Calculated properties

rev-vdW-DF2 predicts that Mo2STe3 [P-6m2] (P3m1 order with 12% unlike pairs) has an E_rel (reference: P3m1 ordering, 22% unlike pairs) of 10.73 meV per atom.